Q: What does HSE06 ΔSCF on r2SCAN+rVV10 geometries give for a surface Hf atom (bonded to 5 O and N, and to N of the adsorbate; 1.2 Å below the adsorbate-free surface's top heavy atom) beside intact adsorbed aniline on amino-functionalized (001) facet of monoclinic-phase HfO2, carrying 3.8 NH2 bridges and 3.8 OH bridges per nm² (adsorbate coverage of 0.95 per nm²) (remark: its lab check passed, but had no case like this; the surface is metastable, as it has a lower form; less sure for a transition metal in a compound)?
A: The core-level Hf 4f7/2 binding-energy shift (relative to the substrate's own line) is -0.22 eV.